{"formula": "interstitial O in amorphous InGaZnO4 of low density (5.24 g/cm³)", "case": "at a site where it rests at charge 0 as a peroxide ion, with O bonded to Zn at 2.11 Å, In at 2.21 Å, and O bonded to Ga at 1.90 Å, In at 2.25 Å", "xc": "DD-PBE0", "remark": "a learned potential made the glass; not checked against measurements, and a related check on crystals missed; one site in one model", "(0/2-) level's depth below the conduction band minimum [eV]": 1.47, "(0/2-) level relative to the valence band maximum [eV]": 2.13}